| Crystal | Symmetry | Method | Remark | Magnetization M [μB per atom] |
|---|---|---|---|---|
| Li3IrO4 | No. 65 | HISS | not the ground state | 0.2 |